{"formula": "a-Si:H with 10 at.% H (H12Si108 model)", "case": "reaction Si-H + H2S → Si-SH + H2 of one molecule with one Si-H bond, single bond picked as typical, 1.5 Å, attacked Si with H/Si neighbour counts 1/3, leaving H with 1 Si neighbours", "xc": "r²SCAN+rVV10", "remark": "barely checked against measurements; a learned potential made the glass; other bonds change too; probably about 0.2 eV too low, to judge by coupled cluster on molecules; includes the molecule's move from another atom, where it may react more easily", "barrier height from the molecule's lowest-energy configuration adjacent to the bond [eV]": 2.23}
{"formula": "clean InAs(111)B-2×2", "case": "reaction Si2H6(g) → SiH3* + SiH3* (dissociative adsorption) at two atoms of one trimer (bare As and bare As), 1.92 nm² cell", "xc": "RPBE//r²SCAN+rVV10", "remark": "r2SCAN+rVV10 missed its lab check on barriers", "activation energy from the adsorbed state [eV]": 1.52, "relative energy of the transition state (zero = separated reactants) [eV]": 1.89, "energy barrier of the reverse step [eV]": 1.54, "overall activation energy, largest rise from any state to a later one [eV]": 1.89}